Calculated properties

crystal, space group, case, method, "near-Fermi-level density of states (DOS, window half-width ≈ 0.4 eV) [states/eV per atom]", strain energy per atom [meV/atom], mean in-plane stress σ∥ (positive = tensile) [GPa]
NbNiGe, Pnma, -2% biaxial strain in the (001) plane, DFT (r2SCAN), 0.597, 12.59, -7.089